r²SCAN gives the neutral N interstitial (N_i) in CuAl2 (space group P-3m1, #164) (27-atom cell, Cu-rich) (remark: doubtful) a formation energy of 0.11 eV.
GGA-PBEsol gives the (11-20) surface of wurtzite AlP (space group P63mc) (5.8 Å film) an electron affinity of 4.56 eV.
GGA-PBE gives InScY2N4 (space group Cm, #8) a transverse speed of sound in a polycrystal of 3.976 km/s and an elastic Debye temperature of 551.1 K.
HSE06@PBE gives ZrHfGe2O8 (space group I-4, #82) a calculated widest gap near the Fermi level of 5.891 eV and a calculated gap between filled and empty levels of 5.891 eV.
r²SCAN predicts that the rock-salt RbCl(001) surface (space group Fm-3m, #225) (10.0 Å film) has an ionization potential of 6.31 eV.
SCAN gives Co replacing Cu (CoCu) in Al4CuPt (space group P4/mmm, #123) (1 in 4) a density of states within about 0.4 eV of the Fermi level of 0.387 states/eV per atom.
GGA-PBEsol gives Fe replacing Zr (FeZr) in cubic ZrBaO3 (1 in 8) a net spin moment of the cell of 4.002 μB and a largest spin moment on one atom of 3.288 μB.
GGA-PBEsol predicts that the BSbO4(100) surface (space group I-4, #82) (4.8 Å film) has a surface energy of 1.06 J/m².
As measured, bulk Al2O3 (sapphire, R-3c) has a band gap of 8.86 eV (perpendicular orientation). HSE predicts that the Al2O3(11-20) surface (space group R3m, #160) (9.0 Å film) has a calculated band gap of 5.07 eV.
When YAsO4 (I41/amd) is measured, a = 7.044, c = 6.248 Å (zircon) and the density is 4.85 g/cm³ (chernovite (zircon type)). r²SCAN predicts that chernovite (YAsO4) has a lattice constant a of 7.071 Å, a lattice constant c of 6.316 Å, a density of 4.792 g/cm³, a mean distance to the nearest neighbour of 1.796 Å and a shortest distance between two atoms of 1.695 Å.
MACE-MPA-0 (machine-learned potential) predicts that Sb replacing Te (SbTe) in BeTe (space group F-43m, #216) (1 in 16) has a substitution energy of 1.63 eV.
optB88-vdW gives the Pb2Rh(101) surface (space group I4/mcm, #140) (6.6 Å film) (remark: doubtful: it includes the strain energy of another functional's geometry) a surface energy of 0.58 J/m².
PBE+D3(BJ) gives a 2D sheet of InSbSTe2 (space group R3m, #160) (1 layer) (remark: doubtful) an ionization potential of 5.27 eV.
r²SCAN gives Ga substituting for Ge (site 4 of 5) in SiGe7 (space group Amm2) (1 in 28) a substitution energy of 0.05 eV.
MACE-MPA-0+D3(BJ) (machine-learned potential) predicts that a neutral missing Cd atom (VCd) (site 1 of 2) in ZnCdMgO3 (space group Cm, #8) (36-atom cell, from the pure elements) has a formation energy of 3.89 eV.
GGA-PBEsol gives the (100) surface of HfSnO4 (space group Cmmm) (13.6 Å film) an electron affinity of 6.08 eV.
GGA-PBEsol predicts that the WP2(010) surface (space group Cmc21, #36) (22.4 Å film) has a work function of 4.94 eV.
GGA-PBEsol predicts that the ReTiSi(10-10) surface (space group P-62m, #189) (19.5 Å film) has a work function of 4.58 eV.
r²SCAN predicts that the Fe3Re(0001) surface (space group P63/mmc, #194) (4.0 Å film) (remark: doubtful) has a work function of 4.96 eV.
PET-OMat-S (machine-learned potential) gives Co replacing Pt (CoPt) in Hg2Pt (space group P4/mmm, #123) (1 in 8) a substitution energy of 0.98 eV.
GGA-PBEsol predicts that a thin film exposing the (111) face of Cd3Nb (about 12 Å thick, with Zn for the outermost Cd) has a density of states within about 0.2 eV of the Fermi level of 0.838 states/eV per atom.
GGA-PBE gives the Ru3Mo(0001) surface (space group P63/mmc, #194) (6.5 Å film) (remark: doubtful: it includes the strain energy of another functional's geometry) a surface energy of 2.47 J/m².
GGA-PBE predicts that the GaIn2N3(11-20) surface (space group P3m1, #156) (5.1 Å film) has an electron affinity of 4.49 eV.
SevenNet-l3i5 (machine-learned potential) predicts that MgZnSe2 (space group P63mc) has a bulk modulus of 48 GPa.